First-principles data

compound & case & functional & remark & isotropic ²⁷Al hyperfine coupling a [MHz] & axial ²⁷Al hyperfine coupling b (A∥ = a + 2b) [MHz] \\
\hline
α-alumina & Mn dopant on an Al site (Mn$_\text{Al}$), charge 0, spin 2, about C1 symmetry, nucleus: Al with 6 O at 1.85 to 1.97 Å, 2.81 Å from the atom with the most spin & PBEsol on HSE06 geometries & the isotropic part lacks core polarization & 3.44 & 0.92 \\
AlN (aluminum nitride) & B–Li defect pair (B$_\text{Al}$–Li$_\text{Al}$), charge -1, spin 1/2, about C1 symmetry, nucleus: Al with 4 N at 1.87 to 1.95 Å, 1.95 Å from the atom with the most spin & r2SCAN on HSE06 geometries & the isotropic part lacks core polarization & -26.4 & 0.60 \\